First-principles data

PBEsol+DMFT run on cubic O3PbV, lattice parameters set to BaVO3 values finished: largest lasting moment of a d shell in the paramagnet = 0.497 μB, largest instantaneous moment of a d shell = 1.594 μB, mass enhancement of the quasiparticles = 1.734
PBEsol+DMFT run on Co4Ge3Ti [I4/mmm] finished: largest lasting moment of a d shell in the paramagnet = 0.367 μB, largest instantaneous moment of a d shell = 1.578 μB, mass enhancement of the quasiparticles = 1.628
PBEsol+DMFT run on PtSe8Sn2V [P3m1], [0001] axis strained uniaxially by +1.6% finished: largest lasting moment of a d shell in the paramagnet = 1.598 μB, largest instantaneous moment of a d shell = 2.227 μB, mass enhancement of the quasiparticles = 2.664
PBEsol+DMFT run on CoCrPPt4 [P4/mmm] finished: largest lasting moment of a d shell in the paramagnet = 3.734 μB, largest instantaneous moment of a d shell = 3.930 μB